Computed values

crystal	symmetry	case	theory	remark	result
4H-SiC	P63mc	P on Si's site next to interstitial H, 4H polytype, charge +1, spin 1/2, on the hexagonal site of Si, about C3v symmetry, nucleus: C with 4 Si at 1.86 to 1.89 Å, 4.36 Å from the atom with the most spin, mean of 3 alike	r2SCAN on HSE06 geometries	this charge is never the stable one; in a test radical the isotropic part was over 25% off the all-electron value	carbon-13 contact hyperfine coupling 17.6 MHz; anisotropic ¹³C HFC A_aniso (A∥ = A_iso + 2A_aniso) 2.22 MHz
cubic diamond (C)	-	arsenic–vacancy pair, charge +1, spin 1, about D3d symmetry, nucleus: C with 4 C at 1.54 to 1.56 Å, 2.46 Å from the atom with the most spin, mean of 6 alike	r2SCAN on HSE06 geometries	in a test radical the isotropic part was over 25% off the all-electron value	carbon-13 contact hyperfine coupling 3.98 MHz; anisotropic ¹³C HFC A_aniso (A∥ = A_iso + 2A_aniso) 1.20 MHz
β-Si3N4	P63/m	B on Si's site next to C on Si's site, charge +1, spin 1, about Cs symmetry, nucleus: C with 3 N at 1.37 to 1.39 Å, part of the defect, 2.85 Å from the atom with the most spin	PBEsol on HSE06 geometries	-	carbon-13 contact hyperfine coupling 0.41 MHz; anisotropic ¹³C HFC A_aniso (A∥ = A_iso + 2A_aniso) 0.61 MHz; integrated spin magnetization in the atom's Voronoi volume 0.005 electrons
monoclinic HfO2	-	carbon interstitial, charge +1, spin 1/2, about C1 symmetry, nucleus: C with 2 O at 1.41 to 1.42 Å and 2 Hf at 2.32 to 2.39 Å, part of the defect and with the most spin	DD-PBE0 on HSE06 geometries	-	carbon-13 contact hyperfine coupling 119 MHz; anisotropic ¹³C HFC A_aniso (A∥ = A_iso + 2A_aniso) 66.9 MHz; integrated spin magnetization in the atom's Voronoi volume 0.608 electrons
diamond cubic Si	Fd-3m, no. 227	defect pair of sulfur at a substitutional site and a carbon interstitial, charge +1, spin 1/2, about Cs symmetry, nucleus: C with 1 S at 1.74 Å and 2 Si at 1.89 Å, part of the defect and with the most spin	HSE06	-	carbon-13 contact hyperfine coupling 74.3 MHz; anisotropic ¹³C HFC A_aniso (A∥ = A_iso + 2A_aniso) 53.0 MHz; integrated spin magnetization in the atom's Voronoi volume 0.575 electrons; PAW-sphere s spin population of the atom 0.020 electrons; local p-channel spin population (PAW-sphere projection) 0.297 electrons
corundum (Al2O3)	-	carbon interstitial, charge +3, spin 1/2, about C1 symmetry, nucleus: C with 3 O at 1.36 to 1.38 Å and 1 Al at 2.24 Å, part of the defect and with the most spin	PBEsol on HSE06 geometries	a lower, rearranged state exists	carbon-13 contact hyperfine coupling 543 MHz; anisotropic ¹³C HFC A_aniso (A∥ = A_iso + 2A_aniso) 66.5 MHz; integrated spin magnetization in the atom's Voronoi volume 0.602 electrons